First-principles data

compound; space group; case; functional; remark; ⁷³Ge principal hyperfine coupling constant of smallest magnitude [MHz]; germanium-73 hyperfine tensor eigenvalue with the middle absolute value [MHz]; ⁷³Ge A-tensor eigenvalue of largest magnitude [MHz]
alpha-quartz GeO2; P3121; Al on Ge's site, charge 0, spin 1/2, about C1 symmetry, nucleus: Ge with 4 O at 1.72 to 1.82 Å, 1.82 Å from the atom with the most spin; HSE06; "HSE06, which gave the structure, may spread the hole too far; the isotropic part lacks core polarization"; 13.9; 14.3; 15.2
diamond-cubic Ge; Fd-3m; Al on Ge's site next to S on Ge's site, at the measured lattice, charge 0, spin 1/2, about C3v symmetry, nucleus: Ge with 3 Ge at 2.45 to 2.46 Å and 1 S at 2.51 Å, with the most spin, mean of 3 alike; HSE06; "the cell is far too small for this state; sensitive to the k-mesh; the isotropic part lacks core polarization"; -44.4; -44.7; -62.6
zinc-blende Si0.5Ge0.5; F-43m; silicon-site vanadium, an ordered alloy, charge -1, spin 1, about Td symmetry, nucleus: Ge with 4 Si at 2.39 to 2.40 Å, 6.06 Å from the atom with the most spin, mean of 12 alike; HSE06; the isotropic part lacks core polarization; 1.06; 1.08; 1.45